Calculated properties

- substitutional Si at the Al site 5.5 Å below the Al-terminated γ-TiAl(110) surface, indices of the four-atom cell: rev-vdW-DF2 h_Si above the clean-surface top atomic plane -5.56 angstrom, distance of Si from the ideal lattice position 0.02 angstrom, shortest Si–Ti distance 2.78 angstrom, shortest Si–Al distance 2.79 angstrom, Si Bader charge -1.63 e, maximum host-atom displacement 0.06 angstrom
- the gas-phase reaction Si(NEt2)(OMe)3 → Si(OMe)3 + NEt2: a collision-limit estimate on ωB97M-V//PBE0-D3(BJ) (remark: not checked against measurements) common logarithm of an upper bound on the high-pressure-limit rate constant in s⁻¹ at 200 °C -27.2, common logarithm of an upper bound on the high-pressure-limit rate constant in s⁻¹ at 300 °C -18.9, common logarithm of an upper bound on the high-pressure-limit rate constant in s⁻¹ at 400 °C -13.1